H2 adsorbed on a full inhibitor layer of butanoic acid (bound by nPrCOOH → C4H7O2* + ½ H2; 5.6 per nm²) on clean (100) surface of TiN (supercell area 1.78 nm², p_gas = 10 Pa) was studied in transition-state theory on optB88-vdW//r2SCAN+rVV10 (remark: r2SCAN+rVV10 missed its lab check on layers' densities and losses), where its log10 θ_mol,eq (fractional, non-reactive) at 250 °C equals -6.8.

The reaction O-H* + GeCl4 → O-GeCl3* + HCl on amorphous HfO₂ with 6.7 OH/nm² (1.19 nm² supercell) was studied in rev-vdW-DF2//r2SCAN+rVV10 (remark: r2SCAN+rVV10 missed its lab check on barriers; a higher saddle may lie on the way; one patch of a glass that a learned potential made; the saddle may be that of another motion), where its transition-state energy relative to the adsorbed state equals 0.51 eV and its ETS relative to the separated reactants equals -0.49 eV.